| crystal | method | remark | ΔE_ads from the free atom (negative = exothermic) [eV] |
|---|---|---|---|
| single Cu adatom on the W(211) surface | RPBE | the same calculation in r2SCAN+rVV10 missed its lab check on metal adatoms | -3.361 |
| a single Cu adatom on Ti(0001) under 1.5% of biaxial tension | RPBE | the same calculation in r2SCAN+rVV10 missed its lab check on metal adatoms | -3.019 |
| Co/Mo(110) (single adatom, 1.5% biaxial compression) | r²SCAN+rVV10 | this method missed its lab check on metal adatoms; functionals disagree on its spin | -4.217 |
| a single W adatom on Ta(110) with Al in a quarter of its top layer | GGA-PBEsol | the same calculation in r2SCAN+rVV10 missed its lab check on metal adatoms; the added element's arrangement is assumed | -7.185 |
| single Mo adatom on N-covered Cu(111) (θ_N = 0.25 ML) | RPBE | the same calculation in r2SCAN+rVV10 missed its lab check on metal adatoms; the adatom is metastable, as it's lower once it enters or rearranges the surface; the added element's arrangement is assumed | -7.833 |
| lone silver adatom on the graphene surface | r²SCAN+rVV10 | this method missed its lab check on metal adatoms | -0.274 |
| single Mo adatom on the Au(100) surface | r²SCAN+rVV10 | this method missed its lab check on metal adatoms; the adatom is metastable, as it's lower once it enters or rearranges the surface; functionals disagree on its spin | -3.081 |
| single Pb adatom on 1L-MoS₂ | HSE06+D3(BJ)//r²SCAN+rVV10 | the same calculation in r2SCAN+rVV10 missed its lab check on metal adatoms | -1.310 |
| single Co adatom on Pd(1 ML, pseudomorphic)/Ru(0001) | r²SCAN+rVV10 | this method missed its lab check on metal adatoms; the added element's arrangement is assumed | -3.269 |
| a single Ta adatom on TiN(111), with a full layer of O in the places of the next N | RPBE | the same calculation in r2SCAN+rVV10 missed its lab check on metal adatoms; an idealized termination | -5.280 |
| single Ir adatom on a pseudomorphic Ru overlayer two atomic layers thick on Ir(111) | RPBE | the same calculation in r2SCAN+rVV10 missed its lab check on metal adatoms; the added element's arrangement is assumed | -5.653 |
| single Ru adatom on Cl-covered Rh(111) (θ_Cl = 0.25 ML) | GGA-PBEsol | the same calculation in r2SCAN+rVV10 missed its lab check on metal adatoms; the adatom is metastable, as it's lower once it enters or rearranges the surface; functionals disagree on its spin; the added element's arrangement is assumed | -5.727 |
| isolated Rh atom on Cl–Si(111) with one Cl bonded to every outermost Si atom | rev-vdW-DF2 | the same calculation in r2SCAN+rVV10 missed its lab check on metal adatoms; the adatom is metastable, as it's lower once it enters or rearranges the surface; it lies within the top layers, so is no ordinary adatom | -4.937 |
| single Ir adatom on clean InAs(110) | GGA-PBEsol | the same calculation in r2SCAN+rVV10 missed its lab check on metal adatoms; the adatom is metastable, as it's lower once it enters or rearranges the surface; it lies within the top layers, so is no ordinary adatom | -5.989 |
| single N adatom on the Ni(111) surface | r²SCAN+rVV10 | not checked against measurements | -5.101 |
| one molybdenum atom adsorbed on a 1T-phase HfS₂ monolayer | HSE06+D3(BJ)//r²SCAN+rVV10 | the same calculation in r2SCAN+rVV10 missed its lab check on metal adatoms | -3.305 |
| a single N adatom on bare θ-TaN(0001), ending in Ta | r²SCAN+rVV10 | not checked against measurements; the program warned about an electronic state; the slab's magnetism may be an artefact | -7.728 |
| single Mo adatom on the Pd(111) surface | GGA-PBEsol | the same calculation in r2SCAN+rVV10 missed its lab check on metal adatoms; functionals disagree on its spin | -4.704 |
| single Mo adatom on C-covered Co(0001) (θ_C = 0.25 ML) | RPBE | the same calculation in r2SCAN+rVV10 missed its lab check on metal adatoms; the adatom is metastable, as it's lower once it enters or rearranges the surface; the added element's arrangement is assumed | -4.892 |
| single O adatom on the Ag(111) surface | RPBE | not checked against measurements | -3.030 |
| single Mo adatom on Ag(1 ML, pseudomorphic)/Pt(111) | GGA-PBEsol | the same calculation in r2SCAN+rVV10 missed its lab check on metal adatoms; the added element's arrangement is assumed | -2.461 |
| one silicon atom adsorbed on the bare (001) face of β-phase Mo₂N | r²SCAN+rVV10 | not checked against measurements; the slab's magnetism may be an artefact | -5.811 |
| isolated ruthenium adatom on the clean (0001) face of alpha-phase Al₂O₃ | rev-vdW-DF2 | the same calculation in r2SCAN+rVV10 missed its lab check on metal adatoms; functionals disagree on its spin | -2.040 |